[rev-vdW-DF2] single Ir-for-Ru substitution 2.1 Å under the mixed Al–Ru termination of RuAl(110): height of Ir above the clean surface's top atoms = -2.13 Å, displacement of Ir from the lattice site = 0.01 Å, distance from Ir to the nearest Al = 2.59 Å, distance from Ir to the nearest Ru = 2.98 Å, Bader charge of Ir = -2.32 e, largest displacement of a host atom = 0.02 Å
[r2SCAN+rVV10] pristine (2×2) adatom–rest-atom Si(111) slab after HF adsorption at 7.8 per nm², surface unit cell of 1.53 nm² (remark: a rebuilt layer, which a real surface needn't reach): mean Bader charge (added F bonded to 1 Si) = -0.86 e, mean F-Si bond length (added F bonded to 1 Si) = 1.584 Å
[HSE06 on r2SCAN+rVV10 geometries] 180° DW on (010) in o-ZrO2 (Pca21), Pbca-type wall configuration (polar layers in register, tetragonal pattern reversed) at a biaxial strain of +1% across the polar axis (remark: not checked against measurements): wall energy = 21.5 mJ/m²
[binary-encounter-Bethe (BEB) theory on G0W0 levels//ωB97X-D3(BJ)] gaseous W(NMe2), name: (dimethylamido)tungsten (remark: not checked against measurements): electron-impact ionization rate coefficient (Maxwellian electrons, kT = 2 eV) = 2.8e-15 m³/s, electron-impact ionization rate coefficient (Maxwellian electrons, kT = 3 eV) = 1.2e-14 m³/s, electron-impact ionization rate coefficient (Maxwellian electrons, kT = 5 eV) = 4.6e-14 m³/s, electron-impact ionization rate coefficient (Maxwellian electrons, kT = 10 eV) = 1.6e-13 m³/s
[rev-vdW-DF2] reaction HfF4(g) + 1/2 H2(g) + NH3(g) → HfN(s) + 4 HF(g) (remark: this method missed its lab check, putting depositions too far uphill): electronic reaction energy = 3.54 eV, reaction free energy with each gas at 1 bar (200 °C) = 2.70 eV, reaction free energy with each gas at 1 bar (300 °C) = 2.53 eV, reaction free energy with each gas at 1 bar (400 °C) = 2.36 eV
[r2SCAN on HSE06 geometries] rutile (TiO2), palladium dopant on a titanium site (PdTi), charge -2, spin 1, about D2h symmetry, nucleus: Ti with 6 O at 1.86 to 2.01 Å, 2.93 Å from the atom with the most spin, mean of 2 alike: net spin on the atom (in its Voronoi cell) = 0.001 electrons
[dielectric-dependent r2SCAN hybrid on r2SCAN geometries] GaAs (F-43m, no. 216), O_As at the As core of the Lomer edge dislocation, Burgers vector 1/2⟨110⟩, line along ⟨110⟩, glide plane (001), core structure: 5/7 ring, one defect per 16.0 Å of line (remark: the same calculation in r2SCAN missed its lab check in Si; includes the potential of a charged line, which depends on the cell; the crystal between the cell's cores is strongly sheared): binding energy to the dislocation (positive if they attract, charge +1) = 1.43 eV
[r2SCAN on HSE06 geometries] alpha-quartz SiO2, sodium–carbon complex (Na_i–C_Si), charge 0, spin 1/2, about C1 symmetry, nucleus: C with 3 O at 1.32 to 1.38 Å, part of the defect and with the most spin: net spin on the atom (in its Voronoi cell) = 0.678 electrons